{"compound": "amorphous SiO2 with 4.1 OH per nm²", "system": "band of the C-C stretch of CH3 bonded to C (mixed with the C-C stretch of CH2 bonded to C and Si; one mode per cell) at the reacting site after the step O-H* + O-Si(nPr)Cl2* → (O)2Si(nPr)Cl* + HCl (earlier: Si(nPr)Cl3 binds at O-H and loses Cl as HCl), 1.5 nm² cell", "method": "DFT (PBEsol)", "remark": "not checked against measurements; one small patch, and a learned potential made the glass; the product may have lower forms; rough, from few k-points", "in-plane IR intensity per cell (x + y) [km/mol]": 19}